Calculated properties

Task: estimate the GGA-PBEsol result for an In_W-V_W pair in W (lowest-energy structure on the migration pathway) (remark: this method missed its lab check).
Answer: minimum principal component of the elastic dipole tensor (positive = expansive) -10.1 eV, intermediate principal elastic dipole component (sign convention: positive = expansive) -2.0 eV and largest principal value of the elastic dipole tensor (positive for lattice expansion) -2.0 eV

Task: estimate the RPBE on r2SCAN+rVV10 geometries result for one Li atom on free-standing monolayer 1T-PtSe2 with two Se vacancies, one in each face and as close as they can be (remark: the same calculation in r2SCAN+rVV10 missed its lab check; may not be converged).
Answer: ETS − E_free atom for penetration through the sheet -1.58 eV and energy relative to an adatom on the pristine sheet at the transition state for passing through 0.13 eV

Task: estimate the r²SCAN result for a Ga atom (neighbours O at 1.82, 1.82, 1.87 and 1.88 Å; nearest metal Ga at 3.08 Å; 4.44 Å from the defect) at interstitial H (charge 0; as H on metal; nearest metals Zn at 1.9 Å, Ga at 2.7 Å, Ga at 3.0 Å, Ga at 3.2 Å and Zn at 3.4 Å) in a-InGaZnO (In:Ga:Zn = 1:2:1) (remark: a learned potential made the glass; the structure isn't a minimum in HSE06; this method's Ga and In couplings were 30 to 70% too small in two measured radicals; the isotropic part lacks core polarization; this form is never the stable one in HSE06).
Answer: isotropic average Tr(A)/3 of the ⁶⁹Ga hyperfine tensor 20.8 MHz, ⁶⁹Ga hyperfine tensor eigenvalue closest to zero 17.9 MHz, intermediate-magnitude ⁶⁹Ga A-tensor principal component 18.3 MHz and largest-magnitude principal value of the ⁶⁹Ga hyperfine tensor 26.2 MHz

Task: estimate the PBEsol on r2SCAN+rVV10 geometries result for a slab of hexagonal wurtzite GaN(0001) in contact on both sides with the B-terminated surface of short-circuited ZrB2(0001) electrodes (8 cation layers thick, AlB2-type ZrB2 strained to match the film, abrupt interfaces, single domain) (remark: the same calculation in HSE06 missed its lab check; sensitive to the k-mesh; a band edge is near the Fermi level in r2SCAN+rVV10, so carriers may spill into the film; in GaN, electron barriers came out too high and hole barriers too low).
Answer: EC − EF at the interface that the polarisation points away from -0.08 eV, n-type SBH (polarization into the interface) 1.16 eV, hole injection barrier at the electrode from which the polarization points away 1.96 eV and hole Schottky barrier height with polarization pointing toward the interface 0.72 eV

Q: What does HSE give for a Si dangling bond (backed by two Si and one Ge, a centre of the Pb family) near the interface of SiO2 on Si0.75Ge0.25(001) coherently strained to Si (0.9 angstroms inside the Si0.75Ge0.25 from interface 1) (remark: one site in one model; this method failed its lab check on Si and SiC)?
A: The U_eff (q = 0) is 0.77 eV.

Q: What does optB88-vdW//rev-vdW-DF2 give for Al(CH3)3F* + MoF4* → Al(CH3)2F* + Mo(CH3)F4* on Mo(110) (remark: the same calculation in rev-vdW-DF2 missed its lab check)?
A: The ETS − EIS, with the reactants adsorbed separately as the initial state is 1.03 eV.

Q: What does transition-state theory on r2SCAN+rVV10 give for the reaction [C2H3O2]* + Ru(tmm)(CO)3 → [C2H3O2]Ru(tmm)(CO)2* + CO (Ru(tmm)(CO)3 = tricarbonyl(trimethylenemethane)ruthenium) at a full inhibitor layer of acetic acid (bound by AcOH + NH2* → C2H3O2* + NH3; 4.3 per nm²) on a-Si3N4 with 4.3 NH2/nm² and 4.3 NH/nm² (1.16 nm² slab cell, gas phase at 10 Pa) (remark: not checked against measurements; an unconfirmed saddle; its edge-sharing tetrahedra may be unusually reactive; one patch of a glass that a learned potential made; the slab has a lower form; with estimated vibrations)?
A: The log10 of the net rate per site in s⁻¹ at 150 °C, ignoring competing reactions is -16.7, the log10 of the net rate per site in s⁻¹ at 250 °C, ignoring competing reactions is -13.5 and the log10 of the net rate per site in s⁻¹ at 350 °C, ignoring competing reactions is -11.4.

Q: What does r²SCAN give for F_O in amorphous Ga-Zn oxide (Ga:Zn = 1:5) (where the host O had bonds of 1.87 Å to Ga and 2.02, 2.03 and 2.12 Å to Zn, Fermi level at the bottom of the conduction band, with respect to 1/2 F2 and 1/2 O2) (remark: a learned potential made the glass; not checked against measurements; one site in one model)?
A: The formation energy at charge +1 is -0.69 eV.

Q: What does scalar-relativistic Hartree-Fock give for an isolated neutral Be–Mn atom pair (energies in the center-of-mass system, collision at zero impact parameter, lowest state found) (remark: not checked against measurements)?
A: The minimum interatomic separation R_min in a collision at 1 eV is 2.134 Å, the minimum interatomic separation R_min in a collision at 3 eV is 1.773 Å, the minimum interatomic separation R_min in a collision at 10 eV is 1.268 Å, the minimum interatomic separation R_min in a collision at 30 eV is 0.929 Å, the minimum interatomic separation R_min in a collision at 100 eV is 0.673 Å and the minimum interatomic separation R_min in a collision at 300 eV is 0.4657 Å.

Q: What does transition-state theory on HSE06-D3(BJ)//r2SCAN+rVV10 give for the reaction O-H* + MoO2Cl2 → O-MoO2Cl* + HCl at a full inhibitor layer of ethanol (bound by EtOH + OH* → C2H5O* + H2O; 3.4 per nm²), less one molecule per cell, on OH-terminated a-WO3 (4.1 OH/nm²) as a model for tungsten native oxide (1.46 nm² slab cell, gas phase at 10 Pa) (remark: not checked against measurements; one patch of a glass that a learned potential made; with estimated vibrations)?
A: The log10 of the desorption rate constant of the gaseous product in s⁻¹ at 400 °C is 12.9.

Task: estimate the r2SCAN+rVV10//rev-vdW-DF2 result for NiCp adsorbed on Al/Ni-terminated NiAl(110) precovered with 12.2 Al per nm² (1.64 nm² cell) (remark: the same calculation in rev-vdW-DF2 missed its lab check on clean surfaces; the clean surface's cell may differ in width; it binds differently on the clean surface).
Answer: adsorption energy relative to that on the clean surface (positive = destabilized) -1.18 eV

Q: What does PBEsol on rescaled r2SCAN geometries give for a free-standing 0.67 nm thick (111) film of Ir [Fm-3m] (3 atomic layers, with 7.8 N atoms/nm² adsorbed in an ordered layer on the top face) (remark: not checked against measurements)?
A: The [E(slab + n N) − E(slab) − (n/2) E(N2)]/n without ZPE is -0.03 eV.

Q: What does PBEsol on HSE06 geometries give for the Ag_Zn defect in ZnO (charge 0, spin 1/2, about C3v symmetry, nucleus: O with 3 Zn at 2.00 Å and 1 Ag at 2.08 Å, 2.08 Å from the atom with the most spin)?
A: The ¹⁷O isotropic hyperfine coupling constant is -31.9 MHz, the anisotropic part b of the ¹⁷O hyperfine interaction (A∥ = a_iso + 2b) is -34.2 MHz, the ¹⁷O nuclear quadrupole coupling e²Qq/h is -3.33 MHz and the Voronoi atomic spin population ρ is 0.223 electrons.

Q: What does LC-ωPBE-D3(BJ)/SMD//B3LYP-D4 with no outer waters give for the aqueous conversion of [In(NO3)2(H2O)4]⁺ (octahedral, singlet, ligand bound by 2 O) to [In(NO3)2(H2O)3]⁺ (pentagonal bipyramidal, singlet, ligand bound by 4 O) (balanced by liquid water; ligand, in any protonation state: nitrate) (remark: not checked against measurements)?
A: The Gibbs energy change under standard-state conditions at 25 °C is -7.8 kJ/mol.

Q: What does r²SCAN give for the Ti_Ga defect in α-Ga2O3 [R-3c] (remark: this charge state isn't settled)?
A: The nearest-neighbor Ti-O distance (charge state 0) is 1.92 Å and the off-centre displacement of the Ti atom at charge 0 is 0.04 Å.

Task: estimate the ωB97M-V//r2SCAN+rVV10 result for the reaction BCl3(g) + H* → BCl2* + HCl(g) (exchange with a surface group; the two bonds swap partners) at a surface Si atom on H-covered Si(001)-2×1 (surface cell area 2.36 nm²) (remark: not checked against measurements).
Answer: adsorption energy before reaction (negative if bound) -0.32 eV, E_rxn (separated products vs. separated reactants) 0.55 eV, energy of the adsorbed products relative to the separated reactants, before desorption 0.35 eV and energy of desorption of the gaseous product 0.20 eV

Task: estimate the binary-encounter-Bethe (BEB) theory on Hartree-Fock orbitals with an ωB97M-V threshold result for gaseous Ge(vinyl)2 (name: divinylgermanium) (remark: not checked against measurements).
Answer: total electron-impact ionization cross section at the peak 13.6 Å² and E(σ_max) for electron-impact ionization 65 eV

Task: estimate the GGA-PBEsol result for the band of the symmetric C-H stretch of CH3 bonded to N (4 modes per cell) at the reacting site before the step O-Hf(C5H5)(NMe2)2* → O-HfH(C5H5)(NMe2)* + MeN=CH2 (earlier: HfCp(NMe2)3 binds at O-H and loses NMe2 as HNMe2) on hydroxylated (101) face of α-cristobalite SiO2 with 4.9 OH nm⁻² present as single silanols (1.6 nm² supercell).
Answer: average length of the stretching bonds 1.110 Å

Task: estimate the r²SCAN result for the Re_Ru defect in hexagonal Ru [P6_3/mmc].
Answer: relaxation volume V_rel calculated with a supercell of 216 lattice sites 1.2 Å^3, separation between the defect atom and its nearest Ru neighbour 2.64 Å and Bader charge on the Re point-defect atom 0.35 e

Task: estimate the r2SCAN-D4//PBE0-D3(BJ) result for the gas-phase reaction YCp3(NMe3) → YCp3 + NMe3 (remark: not checked against measurements).
Answer: bond dissociation energy at 298 K (as an enthalpy) 54.8 kJ/mol

Task: estimate the r²SCAN result for an O atom (bonded to 4 Zn; 3.29 Å from the defect) at interstitial H (charge -1; as H on metal; nearest metals Zn at 1.7 Å, In at 1.9 Å, Zn at 2.5 Å, In at 2.9 Å and Zn at 3.2 Å) in a-InGaZnO (In:Ga:Zn = 1:1:4) (remark: such values missed their lab check; a learned potential made the glass; usually not the lowest form at this charge).
Answer: oxygen-17 quadrupolar coupling C_Q -1.15 MHz and quadrupole asymmetry parameter η 0.86

Q: What does ωB97X-D3(BJ) give for gaseous (SiMeCl2)2 (name: 1,1,2,2-tetrachloro-1,2-dimethyldisilane)?
A: The Hirshfeld charge per CH3 group is -0.03 e, the Hirshfeld charge per Si atom is 0.27 e and the Hirshfeld charge per Cl atom is -0.12 e.

Q: What does PBEsol on rescaled r2SCAN geometries give for the F_i defect in cubic Mo3Si [Pm-3n] (1 bar F2 atmosphere, in the absence of compound formation) (remark: not checked against measurements)?
A: The log₁₀ ceq (dissolved F atoms per host atom, T = 100 °C) is -33.1, the log₁₀ ceq (dissolved F atoms per host atom, T = 400 °C) is -20.1 and the log₁₀ ceq (dissolved F atoms per host atom, T = 800 °C) is -13.9.

Task: estimate the optB88-vdW//rev-vdW-DF2 result for loss of one I atom from adsorbed SiI3OH to the surface, forming SiI2OH* and I*, on Si-terminated MoSi2(112) in the tetragonal phase (remark: the same calculation in rev-vdW-DF2 missed its lab check).
Answer: activation barrier relative to the adsorbed reactant 0.29 eV and transition-state level on the energy profile, with the gas-phase reactant as zero -0.63 eV